crystal  space group  theory  average C$_{abs}$/V of a small sphere in water (λ = 700–1350 nm) [μm² per μm³]  average C$_{abs}$/V of a small sphere in water (λ = 400–700 nm) [μm² per μm³]
Y$_4$Ni$_2$Zn$_3$  P2/m, no. 10  r2SCAN  6.2  20.8